First-principles data

overall reaction MoO$_{2}$Cl$_{2}$(g) + 10 SiH$_{3}$Cl(g) = MoSi$_{2}$(s) + 6 SiCl$_{2}$(g) + 2 SiO(g) + 15 H$_{2}$(g) by ωB97M-V with measured sublimation enthalpies and rev-vdW-DF2's formation energy of the solid (remark: this method missed its lab check) → ΔH$_{rxn}$(298 K) 6.38 eV
reaction Mo(C6H6)(CO)3(g) + 3/4 CH3CH(CH3)OH(g) → Mo(s) + 5/4 C6H6(g) + 3/4 CH3C(CH3)O(g) + 3/2 CO2(g) by ωB97M-V with measured sublimation enthalpies (remark: this method missed its lab check) → ΔH$_{rxn}$(298 K) -1.80 eV
reaction 1/2 [CoCl2]2(g) + 5/2 SiH3N(CH3)2(g) → CoSi2(s) + 1/2 SiCl4(g) + 5/2 HN(CH3)2(g) + 5/2 H2(g) by ωB97M(2) with measured sublimation enthalpies and rev-vdW-DF2's formation energy of the solid (remark: the same calculation in ωB97M-V missed its lab check) → ΔH$_{rxn}$(298 K) -2.65 eV
reaction Rh(C2H4)2(acac)(g) + 9/2 CH3CH(CH3)OH(g) → Rh(s) + Hacac(g) + 9/2 CH3C(CH3)O(g) + 4 CH4(g), Hacac: acetylacetone (enol), acac: acetylacetonate by ωB97M(2) with measured sublimation enthalpies (remark: the same calculation in ωB97M-V missed its lab check) → ΔH$_{rxn}$(298 K) -1.74 eV
reaction of RuO$_{4}$(g) with 4 H$_{2}$(g) to give Ru(s) and 4 H$_{2}$O(g) by ωB97M-V with measured sublimation enthalpies (remark: this method missed its lab check) → ΔH$_{rxn}$(298 K) -9.75 eV
overall reaction TiF$_{4}$(g) + 12 SiH$_{2}$Cl$_{2}$(g) = TiSi$_{2}$(s) + 8 SiHCl$_{3}$(g) + 2 SiF$_{2}$(g) + 8 H$_{2}$(g) by ωB97M(2) with measured sublimation enthalpies and rev-vdW-DF2's formation energy of the solid (remark: the same calculation in ωB97M-V missed its lab check) → ΔH$_{rxn}$(298 K) 0.52 eV
reaction 1/2 [IrCl3]2(g) + 3/2 HCHO(g) → Ir(s) + 3/2 CO(g) + 3 HCl(g) by ωB97M(2) with measured sublimation enthalpies (remark: the same calculation in ωB97M-V missed its lab check) → ΔH$_{rxn}$(298 K) -1.93 eV
the reaction 2 RuCp2(g) + 3 SiHCl3(g) + 13 H2(g) → Ru2Si3(s) + 10 C2H4(g) + 9 HCl(g) by ωB97M-V with measured sublimation enthalpies and rev-vdW-DF2's formation energy of the solid (remark: this method missed its lab check) → ΔH$_{rxn}$(298 K) 3.85 eV